Simulation summary

* PdAu₃In₃Sn₃ (space group P3m1), (11-20)-oriented surface, t_film = 8.9 Å: HISS (remark: doubtful) density of states within about 0.2 eV of the Fermi energy 0.378 states/eV per atom
* MgNi5, (010) film, about 11 Å thick, with Pt for the outermost Ni: DFT-HSE06 density of states within about 0.2 eV of the Fermi energy 0.293 states/eV per atom, spin polarization near the Fermi level 2.01 %, largest on-site spin moment 0.894 Bohr magnetons